According to DD-PBE0 on HSE06 geometries, a nearest-neighbor Ti_{Hf}–Y_{Hf} pair in monoclinic HfO2 [#14] (charge 0, spin 1/2, about C1 symmetry, nucleus: O with 3 Hf at 2.04 to 2.15 Å, 2.69 Å from the atom with the most spin) (remark: a lower, rearranged state exists) has an a_iso(¹⁷O) of -4.48 MHz, a uniaxial hyperfine constant b of the oxygen-17 nucleus (A∥ = a + 2b) of -5.90 MHz, a CQ(¹⁷O) of -0.56 MHz and a N↑ − N↓ in the atom's Voronoi cell of 0.033 electrons.
At the PBEsol on HSE06 geometries level, a nearest-neighbor Al_{Zr}–Sc_{Hf} pair in ZrHfO4 [#7] (ferroelectric orthorhombic phase with alternating (001) planes of Hf and Zr, q = -1, S = 1/2, near-C1 symmetry) (remark: this charge is never the stable one) shows a total net spin on aluminum atoms of -0.01 electrons, a total net spin on hafnium atoms of 0.00 electrons, a total net spin on oxygen atoms of 1.03 electrons, a total net spin on scandium atoms of -0.01 electrons and a total net spin on zirconium atoms of -0.01 electrons.
According to r²SCAN, a silicon monovacancy near the interface of HfO2 with the (001) face of silicon (3.0 Å into the Si from interface 2, the lower (001) face of Si against HfO2, at a site bonded to 4 Si) (remark: one site in one model; shallow levels aren't counted; a broken-symmetry spin state) has a thermodynamically stable charge state with the Fermi level at the Si valence band maximum of 0.00 e and a charge state of lowest formation energy at the Si conduction band minimum of -1 e.
According to DD-r2SCAN, Ti on Ga's site in beta-Ga2O3 [C2/m] (on the Ga site with 6 O neighbours at a mean 2.00 Å, net spin 0 μB at charge +1 and 1 μB at charge 0) (remark: such values missed their lab check) has a vertical emission energy for radiative electron capture at charge state +1 of 0.38 eV and a vertical absorption energy for exciting an electron from the defect at charge 0 to the conduction band of 2.68 eV.
At the r2SCAN with semicore states level, an O atom (bonded to 3 Ga at 1.82 to 2.03 Å) in amorphous In-Ga-Zn oxide (In:Ga:Zn = 1:4:1) (defect-free, quenched sample 3) (remark: such values missed their lab check; a learned potential made the glass) shows an oxygen-17 quadrupolar coupling C_Q of 3.70 MHz.
According to HSE, Al on Ga's site next to Be on Ga's site in wurtzite GaN [P63mc] (charge 0, spin 1/2, about Cs symmetry) has a total net spin on aluminum atoms of 0.00 electrons, a total net spin on beryllium atoms of 0.01 electrons, a total net spin on gallium atoms of -0.01 electrons and a total net spin on nitrogen atoms of 1.00 electrons.
According to r2SCAN+rVV10, a surface Pt atom (bonded to 9 Pt, and to C of the adsorbate; 0.2 Å above the adsorbate-free surface's top heavy atom; one of 2 alike) beside intact adsorbed aniline on bare Pt(111) (coverage 0.94 per nm²) has a lower end of the Pt–Pt bond-length range of 2.78 Å, a Pt-Pt bond length (max) of 2.91 Å and a Pt–C(ads) bond length of 2.15 Å.
At the PBE0-D3(BJ)/SMD//B3LYP-D4 with no outer waters level, the aqueous conversion of [Ba(C3H2O4)(OH)(H2O)5]⁻ (distorted capped trigonal prismatic, singlet, ligand bound by 1 carboxyl O) to [Ba(C3H2O4)(OH)(H2O)3]⁻ (pentagonal bipyramidal, singlet, ligand bound by 3 carboxyl O) (balanced by liquid water; ligand, in any protonation state: malonate) (remark: not checked against measurements) shows a standard free energy change ΔG° at 25 °C of -1.0 kJ/mol.
At the transition-state theory on rev-vdW-DF2//r2SCAN+rVV10 level, the reaction S-H* + InMe3 → S-InMe2* + CH4 (first ligand exchange) on SH/H-terminated Ge(100)-(2×1), one of each per dimer, with all SH groups on the same side of the dimer row (surface cell area 1.28 nm²) (remark: r2SCAN+rVV10 missed its lab check on barriers) shows a lg(k/s⁻¹), adsorbed state → TS, at 300 °C of 7.9 and a lg(k/s⁻¹), adsorbed state → TS, at 400 °C of 8.6.
According to PBEsol on HSE06 geometries, the Pd_{Zr} defect in monoclinic ZrO2 (charge -1, spin 1/2, about C1 symmetry, nucleus: O with 2 Zr at 2.00 to 2.08 Å and 1 Pd at 2.24 Å, 2.24 Å from the atom with the most spin) has an a_iso(¹⁷O) of -81.2 MHz, a uniaxial hyperfine constant b of the oxygen-17 nucleus (A∥ = a + 2b) of -20.4 MHz, a CQ(¹⁷O) of -3.26 MHz and a N↑ − N↓ in the atom's Voronoi cell of 0.138 electrons.
At the HSE level, N_O near the a-Al2O3/a-InGaZnO4 interface (0.4 Å from interface 2 in a-Al2O3, coordinated by 2 Al and 2 In) (remark: one site in one model; includes a wider rearrangement of the stack; an unsure charge correction; this method missed its lab check) shows an Et − Ev (+5/+4), a-InGaZnO4 of 1.21 eV, a separation between the amorphous InGaZnO4 conduction-band edge and the +5/+4 trap level, EC − Et of 1.41 eV, an Et − Ev (+5/+4), a-Al2O3 of 1.07 eV, a separation between the amorphous Al2O3 conduction-band edge and the +5/+4 trap level, EC − Et of 4.37 eV, an Et − Ev (+4/+2), a-InGaZnO4 of 1.88 eV and a separation between the amorphous InGaZnO4 conduction-band edge and the +4/+2 trap level, EC − Et of 0.74 eV.
According to PBEsol on r2SCAN geometries, Mn diffusion by exchange with a vacancy in AlOs [#221] (replacing aluminum, with an aluminum-site vacancy as its partner) (remark: not checked against measurements; activation energies built on it missed their lab check) has a 3D migration barrier of 4.85 eV and a maximum saddle-point energy of the dopant-moving jumps, with the lowest dopant–vacancy pair as zero of 4.85 eV.
At the PBEsol ΔSCF on r2SCAN+rVV10 geometries level, an F atom (in C4F5; bonded to C; F-C 1.36 Å) of reacted octafluorocyclobutane (split into C4F5 (on N and Si) and 3 × F (on Si)) on clean (0001) surface of β-Si3N4 (coverage = 0.67/nm2) (remark: its lab check passed, but had no case like this; the surface is metastable, as it has a lower form; other products may be lower) shows a BE(F 1s) relative to E_vac of the surface prior to adsorption (single-line experimental calibration) of 692.21 eV.
At the r2SCAN-D4/SMD//B3LYP-D4 level, the aqueous cleavage of the Sc-O bond of Sc(OH)2(H2O)-OSi(OH)3 (a cluster model of a silicate of Sc) by acid hydrolysis with H3O⁺ (3 further explicit waters, etchant at 1 mol/L, hydrolysis) (remark: this method missed its lab check; the metal has fewer neighbors than in many solids, so may react far more easily than its film; the metal may hold too few waters; ωB97M-V's barriers on metals are below measured ones; forms with a further bridge, which can be much lower, were left out) shows a free energy of activation ΔG_act (25 °C, max. rise from reactants or any prior minimum) of 49.7 kJ/mol and a common logarithm of the transition-state theory (TST) rate per bond per second in 1 molar etchant at 25 °C of 4.1.
At the ωB97M-V//r2SCAN+rVV10 level, the reaction Ga(C2H5)2* → GaC2H5* + H* + C2H4(g) (β-hydride elimination; the group's β H atom goes to a surface Al atom that is three or more bonds from its site) at two bonded surface atoms (Al-H and As-Ga(C2H5)2) on otherwise uncovered (110) surface of AlAs (surface cell area 1.36 nm²) (remark: not checked against measurements) shows an overall reaction energy, products separated of 1.44 eV, a ΔEr to the adsorbed product state, prior to desorption of 0.79 eV and an energy required to desorb the gaseous product of 0.65 eV.
According to GGA-PBEsol, Ag segregated at the Σ3 (112)[1-10] symmetric tilt grain boundary in fcc Ir (1 solute atom per 0.72 nm²) (remark: only its sign in r2SCAN was checked against measurements) has a Rice-Wang change in cleavage work per impurity atom (negative when embrittling), impurity at its minimum-energy site on either cleaved surface of -1.57 eV.
According to r2SCAN with semicore states, an O atom (bonded to 2 In and 1 Zn at 1.97 to 2.07 Å) in amorphous indium zinc oxide with an atomic In:Zn ratio of 1:2 (quenched structure 3, no defects) (remark: such values missed their lab check; a learned potential made the glass) has an oxygen-17 quadrupolar coupling C_Q of 1.84 MHz.
According to HSE, a nearest-neighbor Va_{Si}–H_{i} pair in α-quartz SiO2 (spin-polarized, total moment 0 μB at charge state -1 and 1 μB at charge state -2) (remark: a lower electronic state was found; one charge is never the lowest (negative U); one vibration describes it poorly; from an extrapolated curve; such values missed their lab check) has a Huang-Rhys parameter for charge state -2, from the relaxed geometry of charge state -1 of 150.
According to r2SCAN-D4//ωB97X-D3(BJ), electron-attachment-induced dissociation of gaseous SbCl3(thf) into Cl and a loose complex of fragments with overall formula SbCl2(thf)⁻ (thf: tetrahydrofuran) (remark: not checked against measurements) has a thermochemical threshold Eth(0 K) of 1.72 eV.
According to RPBE//r2SCAN+rVV10, the etch step (*Si)2(*SiH)SiF + HF(g) + H2O(g) → (*Si)(*SiH)SiF2 + *SiH + H2O(g) (HF breaking the Si-Si back bond, with H2O as the proton's relay; doped with P; P in place of a subsurface Si, two bonds from the site) on Si(100)(2×1) with two H atoms per dimer (one on each Si) (1.18 nm² supercell) (remark: not checked against measurements; a better way to the gas may need less; for very heavy doping, and the dopant's effect is uncertain by about 0.1 eV) has an E_des of the gaseous product of 0.00 eV.
At the HSE06 ΔSCF on r2SCAN+rVV10 geometries level, a C atom (in C2H6InO3; bonded to 2 H, O and In) of the adsorbed product of the step O-InMe2* + O3 → O-InMe(CH2-OOOH)* (earlier: InMe3 binds at O-H and loses Me as CH4) on bixbyite (Ia-3) In2O3 with a hydroxylated (111) face carrying bridging OH at an areal density of 3.4 nm⁻² (coverage = 0.56/nm2) (remark: not checked against measurements; the product may have lower forms) shows a ΔEB(C 1s) relative to gas-phase TMIn (C bound to 3 H and In) of 0.53 eV.
At the GGA-PBEsol level, the band of the C-H stretch of CH3 bonded to N (the higher in wavenumber of 2 such; 2 modes per cell) at the reacting site after the step SiMe3(NMe2) → SiMe3* + NMe2* on pristine InAs(110) (1.6 nm² supercell) (remark: not checked against measurements; the product may have lower forms; rough, from few k-points) shows an in-plane IR intensity per cell (x + y) of 60 km/mol.
At the r²SCAN level, the Co_{Sn} defect in rutile SnO2 (total magnetic moment 1 μB for q = 0 and 2 μB for q = -1, metastable configuration at q = -1) (remark: a lower electronic state was found; such energies were too low in their lab check) shows a vertical absorption energy for exciting an electron from the defect at charge -1 to the conduction band of 1.13 eV and a vertical transition energy for radiative hole capture, initial charge state -1 of 0.65 eV.
At the r²SCAN level, an added Ir atom in VN [#187] (having replaced one N by kick-out, that N pushed off its site) shows a Bader charge on Ir of -0.44 e, an Ir magnetic moment of 0 Bohr magnetons, a trace of the relaxation volume tensor of 25.8 Å^3, a shortest iridium-nitrogen distance of 1.92 Å and a shortest iridium-vanadium distance of 2.19 Å.